An O atom (bonded to 2 In, 1 Ga and 1 Zn; 3.76 Å from the defect) at interstitial H (charge -1; as a hydroxyl; nearest metals Ga at 2.6 Å, Zn at 2.6 Å, Zn at 2.7 Å, In at 3.0 Å and Ga at 3.2 Å) in amorphous InGaZnO4 was studied in HSE06 on r2SCAN geometries (remark: such values missed their lab check; a learned potential made the glass; it may ionize in a larger cell; metals trap two of the electrons, and in HSE06 such forms are almost never as stable as charge +1; includes a lasting rearrangement of the glass), where its C_Q(¹⁷O) equals -2.94 MHz.